PtNiAl2 (space group Pmn21, orthorhombic), -3% biaxial strain in the (100) plane, other dimensions held by PBEsol => N(E) within ~0.2 eV of EF 0.327 states/eV per atom, total energy per atom referenced to zero strain 26.92 meV per atom, direction-averaged in-plane stress σip (positive for tension) -11.22 GPa
PtAgPb (space group Imma, orthorhombic), +2.25% shear strain between [010] and [100] by LDA => N(E) within ~0.2 eV of EF 0.644 states/eV per atom, total energy per atom referenced to zero strain 0.578 meV per atom, shear stress component 0.420 GPa
ZrTiN2 (space group P4/mmm, tetragonal) by PBE => N(E) within ~0.2 eV of EF 0.408 states/eV per atom, Fermi velocity averaged over the Fermi surface 7.441 10⁵ m/s
hexagonal close-packed Ru, at 6 GPa by WC => N(E) within ~0.2 eV of EF 0.768 states/eV per atom, Fermi velocity averaged over the Fermi surface 6.796 10⁵ m/s